Simulation summary

Q: What does r²SCAN give for Y4AgAl3 [Pmmm] (on the lattice of Sc4AgAl3)?
A: The mean distance to the nearest neighbour is 2.931 Å and the mean distance from the Y site to its 8 nearest neighbours is 2.938 Å.

Task: estimate the r²SCAN result for GaBr₂I [P6₃/mmc, #194] ((11-20) biaxial strain, ε_∥ = -1.5%, ε_⊥ = 0).
Answer: mean distance to the nearest neighbour 2.806 Å, shortest distance from Ga to its first shell of neighbours 3.088 Å and longest distance from Ga to its first shell of neighbours 3.091 Å

Task: estimate the r²SCAN result for Au5Ag [Cmmm] (+1% uniaxial strain along [010], other dimensions held).
Answer: mean distance to the nearest neighbour 2.892 Å, shortest distance from Ag to its first shell of neighbours 2.892 Å and longest distance from Ag to its first shell of neighbours 2.936 Å

Task: estimate the r2SCAN+rVV10 result for WTiS₂Se₂ [R3m, #160] (at the lattice parameters of WSnS₂Se₂).
Answer: mean distance to the nearest neighbour 2.497 Å and mean distance from the Ti site to its 6 nearest neighbours 2.517 Å